DFT results

- gaseous P(SiH3)2, name: bis(silyl)phosphorus: ωB97X-D3(BJ) zero-point energy 1.408 eV
- gaseous IrOI2⁺, singlet, cation of: diiodooxoiridium: ωB97X-D3(BJ) (remark: a ground state's spin is unsure) zero-point energy 0.122 eV
- gaseous Mo(cod)(CO)2⁻, doublet, anion of: dicarbonyl(1,5-cyclooctadiene)molybdenum: ωB97X-D3(BJ) zero-point energy 5.369 eV
- gaseous GeClI2, name: chlorodiiodogermyl radical: ωB97X-D3(BJ) zero-point energy 0.076 eV
- gaseous Mo(NtBu)2Cl2⁺, doublet, cation of: bis(tert-butylimido)dichloromolybdenum: ωB97X-D3(BJ) zero-point energy 6.975 eV
- gaseous ZrCl2(OtBu), name: (tert-butoxo)dichlorozirconium: ωB97X-D3(BJ) zero-point energy 3.494 eV
- gaseous Ta(NtBu)⁺, singlet, cation of: (tert-butylimido)tantalum: ωB97X-D3(BJ) (remark: a ground state's spin is unsure) zero-point energy 3.464 eV
- gaseous W(tBu)Cl5⁺, doublet, rearranged, cation of: (tert-butyl)pentachlorotungsten: ωB97X-D3(BJ) zero-point energy 3.540 eV